InGaZnO<sub>4</sub> in a low-density amorphous state at 5.24 g/cm³, O atom (neighbours Zn at 1.93 Å (which has 3 O), Zn at 1.97 Å (4 O), In at 2.11 Å (5 O), Zn at 2.26 Å (4 O); 3.2 Å from the defect) at interstitial H (charge -1; as H on metal; nearest metals Zn at 1.7 Å, Zn at 1.8 Å, In at 3.1 Å, In at 3.4 Å and Zn at 3.7 Å) / LAK ΔSCF on r²SCAN geometries (remark: not checked against measurements; a learned potential made the glass; the structure isn't a minimum in HSE06; usually not the lowest form at this charge; includes a lasting rearrangement of the glass; without the cell's charged background, about 0.2 eV higher per unit of positive charge) / core-electron binding energy shift ΔCEBE of O 1s from the O mean in the defect-free film: -0.31 eV
alpha-aluminum oxide (R-3c), substitutional phosphorus on the oxygen site, charge -1, atom: O with 4 Al at 1.79 to 2.16 Å, 2.8 Å from the defect / HSE06 ΔSCF on r²SCAN geometries (remark: such values missed their lab check) / O 1s core-level shift relative to the perfect crystal: -1.12 eV
aluminum-doped HfO<sub>2</sub>/SiO<sub>2</sub> on (001) silicon, O atom (bonded to 1 Si at 1.60 Å and 1 Al at 1.80 Å with an angle of 141°; 0.7 Å into the amorphous HfO2 from the SiO2/HfO2 interface nearest the channel's upper face) in a stack / r²SCAN ΔSCF on HSE06 geometries (remark: atoms' shifts narrowly missed their lab check; one small model of the interface; includes this model's interface dipole) / O 1s BE shift (vs. mean line inside the a-SiO<sub>2</sub> on top of the channel): -0.54 eV
amorphous In-Ga-Zn-O (In:Ga:Zn = 3:1:2), O atom (neighbours In at 2.08 Å (which has 4 O), In at 2.17 Å (5 O), In at 2.33 Å (6 O), In at 2.35 Å (5 O); 2.71 Å from the defect) at an O vacancy holding one H (charge +1; as H on metal; the missing O was bonded to 3 In and 1 Ga; nearest metals In at 2.0 Å, In at 2.2 Å, In at 2.3 Å, Ga at 2.8 Å and Zn at 3.2 Å) / r²SCAN ΔSCF (remark: not checked against measurements; a learned potential made the glass; without the cell's charged background, about 0.2 eV higher per unit of positive charge) / core-electron binding energy shift ΔCEBE of O 1s from the O mean in the defect-free film: -0.04 eV
amorphous Al<sub>2</sub>O<sub>3</sub> film on bixbyite-phase In<sub>2</sub>O<sub>3</sub>(001), O atom (bonded to 2 Al at 1.77 to 1.90 Å and 1 In at 2.11 Å; 1.6 Å from the defect's centre; 0.7 Å into the amorphous Al2O3 from the interface) at an O vacancy (charge +2; 1.2 Å into the amorphous Al2O3 from the interface) in a stack / PBEsol ΔSCF on HSE06 geometries (remark: atoms' shifts narrowly missed their lab check; one small model of the interface) / O 1s core-level shift relative to the same atom in the defect-free structure: 1.13 eV / initial-state term of ΔE<sub>B</sub>(O 1s) relative to the same atom in the defect-free model: 0.91 eV / final-state term of ΔE<sub>B</sub>(O 1s) relative to the same atom in the defect-free model: 0.22 eV
amorphous Al<sub>2</sub>O<sub>3</sub> on an amorphous In<sub>3</sub>GaZn<sub>2</sub>O<sub>8</sub> substrate, O atom (bonded to 3 Al at 1.79 to 1.82 Å; 2.4 Å from the defect's centre; 5.0 Å into the amorphous Al2O3 from the interface) at an O vacancy (charge +2; 4.2 Å into the amorphous Al2O3 from the interface) in a stack / PBEsol ΔSCF on HSE06 geometries (remark: atoms' shifts narrowly missed their lab check; one small model of the interface; includes a wider rearrangement of the stack) / O 1s core-level shift relative to the same atom in the defect-free structure: 0.78 eV / initial-state term of ΔE<sub>B</sub>(O 1s) relative to the same atom in the defect-free model: 0.98 eV / final-state term of ΔE<sub>B</sub>(O 1s) relative to the same atom in the defect-free model: -0.20 eV
amorphous In-Ga mixed oxide with a molar In-to-Ga ratio of 3:1, O atom (neighbours In at 2.09 Å (which has 6 O), In at 2.09 Å (6 O), In at 2.19 Å (6 O); 2.58 Å from the defect) at interstitial H (charge -1; as H on metal; nearest metals Ga at 1.5 Å, In at 2.3 Å, In at 2.5 Å, In at 3.3 Å and Ga at 3.4 Å) / HSE06 ΔSCF on r²SCAN geometries (remark: not checked against measurements; a learned potential made the glass; usually not the lowest form at this charge; includes a lasting rearrangement of the glass; without the cell's charged background, about 0.2 eV higher per unit of positive charge) / core-electron binding energy shift ΔCEBE of O 1s from the O mean in the defect-free film: -1.00 eV
HfO<sub>2</sub> (orthorhombic, (100) orientation) on Al<sub>2</sub>O<sub>3</sub> (amorphous), O atom (bonded to 2 Al at 1.87 to 1.92 Å and 2 Hf at 2.17 to 2.21 Å; 0.4 Å into the orthorhombic HfO2 from the interface) in a stack / PBEsol ΔSCF on HSE06 geometries (remark: atoms' shifts narrowly missed their lab check; one small model of the interface) / O 1s XPS chemical shift referenced to the mean line in the interior of the orthorhombic HfO<sub>2</sub>: 0.58 eV / initial-state part of the O 1s shift (relative to the mean line inside the orthorhombic HfO2): 0.10 eV / final-state (screening) part of the O 1s shift (relative to the mean line inside the orthorhombic HfO2): 0.48 eV
amorphous In-Ga-Zn-O (In:Ga:Zn = 2:1:1), O atom (neighbours Ga at 1.84 Å (which has 4 O), In at 2.10 Å (4 O), In at 2.20 Å (5 O); 2.59 Å from the defect) at an O vacancy holding one H (charge -1; as H on metal; the missing O was bonded to 2 In and 2 Zn; nearest metals Zn at 1.5 Å, Zn at 2.1 Å, In at 2.5 Å, In at 2.5 Å and In at 2.9 Å) / r²SCAN ΔSCF (remark: not checked against measurements; a learned potential made the glass; it may ionize in a larger cell; metals trap two of the electrons, and in HSE06 such forms are almost never as stable as charge +1; includes a lasting rearrangement of the glass; without the cell's charged background, about 0.2 eV higher per unit of positive charge) / core-electron binding energy shift ΔCEBE of O 1s from the O mean in the defect-free film: 0.50 eV
amorphous In-Zn mixed oxide with a molar In-to-Zn ratio of 2:1, O atom (neighbours Zn at 1.95 Å (which has 4 O), In at 2.09 Å (6 O), In at 2.11 Å (6 O)), pristine, quenched model 2 / LAK ΔSCF on r²SCAN geometries (remark: not checked against measurements; a learned potential made the glass) / core-electron binding energy shift ΔCEBE of O 1s from the O mean in the defect-free film: -0.53 eV
amorphous In-Zn oxide (In:Zn = 1:1), O atom (neighbours Zn at 2.01 Å (which has 4 O), Zn at 2.05 Å (4 O), In at 2.18 Å (6 O), In at 2.19 Å (6 O)), defect-free, quenched sample 1 / r²SCAN ΔSCF (remark: not checked against measurements; a learned potential made the glass) / core-electron binding energy shift ΔCEBE of O 1s from the O mean in the defect-free film: -0.24 eV
amorphous In-Ga-Zn-O (In:Ga:Zn = 10:1:1), O atom (neighbours In at 2.17 Å (which has 6 O), In at 2.23 Å (5 O), In at 2.23 Å (5 O), In at 2.27 Å (6 O)), pristine, quenched model 4 / r²SCAN ΔSCF (remark: not checked against measurements; a learned potential made the glass) / core-electron binding energy shift ΔCEBE of O 1s from the O mean in the defect-free film: -0.46 eV
monoclinic HfO2(001) between TaN(001) electrodes, O atom (bonded to 2 Hf at 1.98 to 2.19 Å and 1 Ta at 2.09 Å; 3.0 Å from the defect's centre; 2.0 Å into the monoclinic HfO2(001) from the electrode's outer plane) at O on N's site (in the electrode's outer plane) in a stack / PBEsol ΔSCF on r²SCAN geometries (remark: atoms' shifts narrowly missed their lab check; one small model of the interface; the stack has a lower, rebuilt form; the shift's zero is unsure by a few tenths of an eV) / ΔE<sub>B</sub>(O 1s) with respect to the mean E<sub>B</sub> 3 to 5.5 Å from the metal in monoclinic HfO<sub>2</sub>(001) without the defect: -0.18 eV / O 1s ΔBE, initial-state part (ref. mean line 3–5.5 Å from the metal in defect-free m-HfO<sub>2</sub>(001)): -0.10 eV / O 1s final-state shift relative to the mean line of defect-free monoclinic HfO<sub>2</sub>(001) between 3 and 5.5 Å from the metal: -0.08 eV
SiO<sub>2</sub>(101) (α-cristobalite, single SiOH: 4.9 nm⁻²), O atom (in C2H6InO3; bonded to O and In; accepting an H bond from O) of the adsorbed product of the step O-InMe2* + O3 → O-InMe(OOOMe)* (earlier: InMe3 binds at O-H and loses Me as CH4), adsorption density 0.61 nm⁻² / HSE06 ΔSCF on r²SCAN+rVV10 geometries (remark: not checked against measurements; the product may have lower forms) / O 1s binding energy minus that of O bonded to O in gaseous O<sub>3</sub>: -3.76 eV
hexagonal La2O3 (P-3m1), N on O's site next to a vacancy of O, charge -1, on the O site with 6 La at 2.73 Å and the O site with 4 La at 2.37 to 2.45 Å, atom: O with 6 La at 2.65 to 2.83 Å and 1 N at 3.25 Å, 3.3 Å from the defect / r²SCAN ΔSCF (remark: such values missed their lab check) / oxygen 1s core-electron binding energy minus its value at the same site in the defect-free lattice: -0.15 eV / O 1s binding energy minus its site-averaged value in the defect-free lattice: -0.41 eV / initial-state O 1s binding-energy shift with respect to the corresponding site in the pristine crystal: -0.13 eV / final-state term of the O 1s CLS (referenced to the equivalent site in the defect-free bulk): -0.02 eV
amorphous Al<sub>2</sub>O<sub>3</sub> on an amorphous InGaZn<sub>4</sub>O<sub>7</sub> substrate, O atom (bonded to 3 Zn at 1.91 to 2.06 Å and 1 In at 2.15 Å; 4.7 Å from the defect's centre; 2.8 Å into the amorphous InGaZn4O7 from the interface) at Si on Zn's site with added H (charge +1; 2.6 Å into the amorphous InGaZn4O7 from the interface) in a stack / PBEsol ΔSCF on HSE06 geometries (remark: atoms' shifts narrowly missed their lab check; one small model of the interface; includes a wider rearrangement of the stack) / ΔE<sub>B</sub>(O 1s) referenced to the average line position inside the a-InGaZn<sub>4</sub>O<sub>7</sub> layer without the defect: -0.04 eV / initial-state (IS) core-level shift ΔE<sub>IS</sub> of O 1s, with the mean binding energy inside the defect-free amorphous InGaZn<sub>4</sub>O<sub>7</sub> taken as zero: -0.13 eV / final-state contribution to the O 1s core-level shift relative to the mean line inside defect-free amorphous InGaZn<sub>4</sub>O<sub>7</sub>: 0.09 eV
monoclinic hafnia, complex of a missing hafnium atom and substitutional tungsten on the hafnium site, charge -2, atom: O with 2 Hf at 1.93 to 2.00 Å, 2.1 Å from the defect / PBEsol ΔSCF on r²SCAN geometries (remark: such values missed their lab check) / oxygen 1s core-electron binding energy minus its value at the same site in the defect-free lattice: -1.41 eV / O 1s binding energy minus its site-averaged value in the defect-free lattice: -1.64 eV
amorphous In-Ga-Zn-O (In:Ga:Zn = 5:1:6), O atom (neighbours Zn at 2.00 Å (which has 3 O), In at 2.09 Å (5 O), Zn at 2.17 Å (5 O), Zn at 2.19 Å (4 O); 2.9 Å from the defect) at an O vacancy (charge 0; the missing O was bonded to 2 In and 2 Zn; nearest metals In at 1.6 Å, Zn at 1.8 Å, Zn at 2.1 Å, In at 2.3 Å and Ga at 3.7 Å) / LAK ΔSCF on r²SCAN geometries (remark: not checked against measurements; a learned potential made the glass) / core-electron binding energy shift ΔCEBE of O 1s from the O mean in the defect-free film: -0.34 eV
amorphous In-Zn mixed oxide with a molar In-to-Zn ratio of 1:2, O atom (of a hydroxyl; neighbours Zn at 1.99 Å (which has 4 O), Zn at 2.04 Å (4 O), Zn at 2.06 Å (4 O); H at 0.969 Å; 0.97 Å from the defect) at interstitial H (charge -1; as a hydroxyl; nearest metals Zn at 2.5 Å, Zn at 2.5 Å, In at 2.5 Å, Zn at 2.6 Å and Zn at 2.8 Å) / r²SCAN ΔSCF (remark: a learned potential made the glass; metals trap two of the electrons, and in HSE06 such forms are almost never as stable as charge +1; without the cell's charged background, about 0.2 eV higher per unit of positive charge) / core-electron binding energy shift ΔCEBE of O 1s from the O mean in the defect-free film: 2.10 eV
amorphous In-Ga-Zn-O (In:Ga:Zn = 1:1:2), O atom (neighbours Ga at 1.86 Å (which has 4 O), Zn at 1.99 Å (4 O), In at 2.17 Å (4 O), Zn at 2.21 Å (5 O); 3.74 Å from the defect) at an O vacancy (charge 0; the missing O was bonded to 2 In and 2 Zn; nearest metals Zn at 1.7 Å, In at 1.8 Å, In at 2.5 Å, Zn at 2.6 Å and Zn at 3.5 Å) / r²SCAN ΔSCF (remark: not checked against measurements; a learned potential made the glass) / core-electron binding energy shift ΔCEBE of O 1s from the O mean in the defect-free film: -0.32 eV
Si<sub>4</sub>O<sub>5</sub>N<sub>2</sub>/Si(001), O atom (bonded to 2 Si at 1.63 Å with an angle of 154°; 4.5 Å into the amorphous Si4O5N2 from the interface) in a stack / r²SCAN ΔSCF on HSE06 geometries (remark: atoms' shifts narrowly missed their lab check; one small model of the interface) / oxygen 1s binding energy minus its average over the interior of the amorphous Si<sub>4</sub>O<sub>5</sub>N<sub>2</sub> layer: 0.13 eV
cubic Y2O3 (Ia-3), F on O's site next to a vacancy of Y, charge -2, on the Y site with 6 O at 2.28 Å, atom: O with 3 Y at 2.13 to 2.24 Å, 2.6 Å from the defect / r²SCAN ΔSCF (remark: such values missed their lab check) / O 1s core-level shift relative to the perfect crystal: -1.27 eV / initial-state O 1s binding-energy shift with respect to the pristine crystal: -1.27 eV / ΔE<sub>B</sub>(O 1s) due to final-state effects (vs. the pristine host): 0.00 eV
Ge(001)–GeO<sub>2</sub> interface model 2, O atom (bonded to 2 Ge at 1.74 Å with an angle of 118°; 4.6 Å into the amorphous GeO2 from the interface) in a stack / HSE06 ΔSCF (remark: atoms' shifts narrowly missed their lab check; one small model of the interface) / oxygen 1s binding energy minus its average over the interior of the amorphous GeO<sub>2</sub> layer: -0.01 eV
monoclinic HfO<sub>2</sub>(010) slab contacted on both sides by TiN(001), O atom (bonded to 3 Hf at 2.02 to 2.09 Å; 2.5 Å from the defect's centre; 4.3 Å into the monoclinic HfO2(010) from the electrode's outer plane) at interstitial O (2.1 Å into the monoclinic HfO2(010) from the electrode's outer plane) in a stack / PBEsol ΔSCF on r²SCAN geometries (remark: atoms' shifts narrowly missed their lab check; one small model of the interface; the stack has a lower, rebuilt form; includes a wider rearrangement of the stack; atoms move off their sites; the shift's zero is unsure by a few tenths of an eV) / ΔE<sub>B</sub>(O 1s) with respect to the mean E<sub>B</sub> 3 to 5.5 Å from the metal in monoclinic HfO<sub>2</sub>(010) without the defect: -0.40 eV / O 1s ΔBE, initial-state part (ref. mean line 3–5.5 Å from the metal in defect-free m-HfO<sub>2</sub>(010)): -0.52 eV / O 1s final-state shift relative to the mean line of defect-free monoclinic HfO<sub>2</sub>(010) between 3 and 5.5 Å from the metal: 0.12 eV